DFT results

## berlinite (AlPO₄)
PBEsol results
remark: without LO-TO splitting
top optical phonon: 1199 cm⁻¹

## monoclinic Ge₂In₂STe₄ (Cm)
r2SCAN results
energy of formation: -0.19 eV per atom

## MnVS4 (Cmmm)
PBE results
remark: doubtful
energy of formation: -0.65 eV per atom

## orthorhombic Ni₅Fe₂Mn (C222)
MEAM (force field) results
remark: without LO-TO splitting
top optical phonon: 290 cm⁻¹

## monoclinic ordered Hf₀.₂₅Zr₀.₇₅O₂ (Pm), -2.4% biaxial strain in the (001) plane
PBEsol results
lattice constant a: 5.249 Å
lattice constant b: 3.329 Å
lattice constant c: 7.800 Å
density: 7.069 g/cm³
mean distance to the nearest neighbour: 2.091 Å
shortest distance from Zr to its first shell of neighbours: 2.054 Å

## monoclinic ZrGe₃O₈ (C2/m)
PBEsol results
hole mass (harmonic mean over directions): 1.518 m_e

## V3InO6 (R3), spins ferromagnetic
r2SCAN results
computed band gap: 0.33 eV

## trigonal ordered MoS₀.₅Se₁.₅ (P3m1)
r2SCAN results
computed band gap: 0.78 eV

## trigonal GaIn₃TeSe₃ (P3m1)
GW (G0W0 from PBE) results
computed band gap: 0.53 eV

## Cu2ZnZrS4 (I-42m), -1.5% uniaxial strain along [001]
PBEsol results
energy relative to the unstrained cell: 0.550 meV/atom
uniaxial stress, positive in tension: -0.563 GPa

## tetragonal PbLi₂GeSe₄ (I4̄)
revPBE results
computed smallest direct gap: 1.274 eV

## orthorhombic V₄YGd₃O₁₆ (C222)
PBE+U results
energy of formation: -3.18 eV per atom